First-principles data

DFT-HSE06 gives LiZr3 (Cmcm) an E_form of 0.25 eV/atom.